Simulation summary

Pb5As3H (P63/mcm, no. 193) | PET-OMAD-S (machine-learned potential) | formation energy from the elements 0.1 eV/atom
Sr2ZrSnO6 (P4/mmm, no. 123) | GGA-PBEsol | effective mass of electrons 0.36 m0
ordered Hf0.25Zr0.75S2 (I-42m, no. 121) | rev-vdW-DF2 | hole conductivity effective mass (directional harmonic mean) 0.478 m0
Mn6SSe4Te (P3m1, no. 156), using the Zn6SSe4Te cell parameters | HSE | magnetic moment per atom 2.5 Bohr magnetons per atom